DFT results

| Crystal | Symmetry | System | Functional | Remark | Result |
|---|---|---|---|---|---|
| CaFe2SiP | No. 107 | - | LDA | doubtful: it includes the strain energy of another functional's geometry | ΔHf -0.9 eV/atom |
| HfZn3 | I4/mmm | - | rMS-RPBEl | - | DOS within ~0.4 eV of EF 0.319 states/eV per atom |
| Ti4TaMo3Al2 | No. 99 | - | r2SCAN | - | DOS within ~0.2 eV of EF 0.759 states/eV per atom |
| MgNa2SnSSe3 | No. 8 | - | HSE06 | - | ΔHf -1.0 eV/atom |
| Ir3InAl2 | No. 123 | - | PET-OMat-S (machine-learned potential) | - | K0 199 GPa |
| Zr2InN MAX phase | - | biaxially strained by -1% in the (11-20) plane | r2SCAN | - | theoretical energy band gap 0.0 eV |
| TiAg3 | No. 194 | biaxially strained by -2% in the (0001) plane | PBEsol | - | softest optical mode frequency at q = 0 (negative if unstable) 77.91 cm⁻¹ |
| MgScAu2 | No. 225 | - | PBEsol | - | bulk resistivity at room temperature 12 μΩ cm |
| Ag2ZnGeS3Te | Cm | - | PBEsol | - | K0 62 GPa |
| BaGa2O4 | No. 182 | - | HSE06 | - | theoretical energy band gap 4.8 eV |
| GeSb2Se2Te2 | R-3m | - | LDA | - | atomic volume 26 Å^3/atom |
| BaMgPd2Cd2 | P-3m1 | - | r2SCAN | - | density 6.854 g/cm^3; average nearest-neighbor distance 2.912 Å; unit cell dimension a 4.680 Å; unit-cell parameter c 7.655 Å; avg. NN distance at the Cd site (7 neighbors) 2.855 Å |
| Mo2RuRh3Si2 | I4mm | - | r2SCAN | - | ΔHf -0.5 eV/atom |
| B19 NbPt | - | - | mBEEF | - | DOS within ~0.2 eV of EF 0.804 states/eV per atom; mean magnitude of the group velocity on the Fermi surface 4.271 10⁵ m/s |
| W2SnS3Se3 | No. 8 | biaxially strained by -0.8% in the (001) plane | PET-OMat-S+D3(BJ) (machine-learned potential) | without LO-TO splitting | ω_max(Γ) 355 cm⁻¹ |
| SrYPb4 | No. 119 | - | MS-B86bl | - | atomic volume 34 Å^3/atom |
| ordered Mg0.8Zn0.2O | No. 87 | - | LDA | doubtful | harmonic mean of the directional hole effective masses 2.366 m0 |
| Rh2PtCoAl4 | No. 166 | - | LDA | - | net magnetization 0.0 Bohr magnetons per atom |
| MgAlGaSnAs4 | No. 82 | - | PBEsol | - | longitudinal acoustic velocity (polycrystalline average) 4.694 km s⁻¹; transverse wave speed cT in a polycrystalline solid 2.544 km s⁻¹; elastic Debye temperature θD 289.0 K |
| Na3In3Se2S4 | C2/m | - | LDA | doubtful: it includes the strain energy of another functional's geometry | ΔHf -0.9 eV/atom |
| Ta4NiAl | No. 97 | - | rMS-RPBEl | - | DOS within ~0.2 eV of EF 0.949 states/eV per atom |
| Ba2HoSbO6 | Fm-3m | -3% biaxial strain in the (001) plane | PET-OMat-S (machine-learned potential) | not the ground state | E_strain 27.60 meV/atom; direction-averaged in-plane stress σip (positive for tension) -10.28 GPa |
| ZrAgAl2 | P4/mmm | on the lattice of ZrCuAl2 | PBEsol | - | bulk resistivity at room temperature 11 μΩ cm |
| Nb3Zn | No. 221 | - | LDA | - | theoretical energy band gap 0.0 eV |
| SiB6 | Pm-3m | - | LDA | without LO-TO splitting | ω_max(Γ) 1338 cm⁻¹ |
| YScGa2N4 | No. 99 | - | PBEsol | doubtful | harmonic mean of the directional hole effective masses 0.388 m0 |
| Ba2TiS2Te2 | No. 139 | - | SevenNet-l3i5 (machine-learned potential) | - | G_Hill 13.22 GPa; VRH Young's modulus 34.73 GPa; c11 81.32 GPa; c12 36.34 GPa; c13 12.52 GPa; c33 32.81 GPa |
| LiTlCl2 | No. 63 | biaxially strained by +1.5% in the (010) plane | r2SCAN | - | maximum first-shell bond length around thallium 3.271 Å; out-of-plane strain normal to (010) -1.606 % |
| W4SeTe7 | Cm | -1.6% uniaxial strain along [001] | r2SCAN+rVV10 | - | softest optical mode frequency at q = 0 (negative if unstable) 21.18 cm⁻¹ |
| BeCdSn2As4 | No. 121 | - | HSE06 | - | atomic volume 25 Å^3/atom |
| Sc5AlN6 | Pmmm | - | r2SCAN | doubtful | me* 0.29 m0 |
| RuIr | No. 129 | using the RuNi cell parameters | r2SCAN | - | bulk resistivity at room temperature 4 μΩ cm |